Computed values

Task: estimate the r2SCAN meta-GGA result for Ga on Ti's site in rhombohedral BaTiO3 (R3m).
Answer: off-center displacement of Ga (charge state +1) 0.31 Å